First-principles data

With HSE06+BSE, we obtain for orthorhombic AlGaN2 (Pmn2_1) (-4.5% (001) biaxial strain, out-of-plane dimension fixed) a refractive index at 589 nm including excitonic effects of 2.241.
With HSE06+BSE, we obtain for orthorhombic MgSe2Zn (Pmn2_1) a refractive index at 589 nm including excitonic effects of 2.622.
With HSE06+BSE, we obtain for rhombohedral CaIn2O6Sn (R3) a refractive index at 589 nm including excitonic effects of 2.099.
Calculations on tetragonal Be2SSe (I-42d) with HSE06+BSE yield a refractive index at 589 nm including excitonic effects of 2.474.